First-principles data

At the strained cells' levels (r2SCAN, without spin-orbit coupling) level, tetragonal KInTe2 in I4/mcm shows a hole deformation potential Ξ_h of 1.1 eV.

At the strained cells' levels (r2SCAN, without spin-orbit coupling) level, orthorhombic Nb2Pd3Se8 in Pbam shows a hole deformation potential Ξ_h of 1.8 eV.

According to strained cells' levels (r2SCAN, without spin-orbit coupling), tetragonal Na2MgGeTe4 in I-42m has a hole deformation potential Ξ_h of 1.5 eV.

At the strained cells' levels (r2SCAN, without spin-orbit coupling) level, cubic Sc4C3 in I-43d shows a hole deformation potential Ξ_h of 0.4 eV.

At the strained cells' levels (r2SCAN, without spin-orbit coupling) level, monoclinic Mg2CdSe3 in Cc shows a hole deformation potential Ξ_h of 1.7 eV.

According to strained cells' levels (r2SCAN, without spin-orbit coupling), 2H-CuScO2 in P63/mmc (temperature: 300, bands: hse06, carriers: holes, doping: 19) has a hole deformation potential Ξ_h of 0.7 eV.

At the strained cells' levels (r2SCAN, without spin-orbit coupling) level, orthorhombic AgCd2AlS4 in Pmn21 (temperature: 600, bands: hse06, carriers: holes, doping: 19) shows a hole deformation potential Ξ_h of 1.4 eV.

According to strained cells' levels (r2SCAN, without spin-orbit coupling), hexagonal RbCaAs in P63/mmc (temperature: 900, bands: hse06, carriers: holes, doping: 19) has a hole deformation potential Ξ_h of 1.2 eV.

According to strained cells' levels (r2SCAN, without spin-orbit coupling), chalcopyrite CuAlS2 has a hole deformation potential Ξ_h of 0.4 eV.

According to strained cells' levels (r2SCAN, without spin-orbit coupling), tetragonal ordered GaSb0.5P0.5 in I-42d has a hole deformation potential Ξ_h of 2.1 eV.

According to strained cells' levels (r2SCAN, without spin-orbit coupling), orthorhombic Ba2YInSe5 in Cmc21 has a hole deformation potential Ξ_h of 1.2 eV.

According to strained cells' levels (r2SCAN, without spin-orbit coupling), tetragonal CuMg2GaTe4 in I-42m has a hole deformation potential Ξ_h of 0.9 eV.